First-principles data

Compound & Symmetry & Theory & Calculated electronic band gap [eV] \\
\hline
Cs$_2$Rb$_2$TlBr$_5$ & C2 & DFT-PBEsol & 3.74 \\
Mg$_2$SrS$_3$ & P-3m1 & DFT-HSE06 & 3.51 \\